DFT results

Within HSE06, the (11-20) surface of RbLiHgF6 in P312 (10.8 Å film) is found to have a calculated bandgap of 0.84 eV.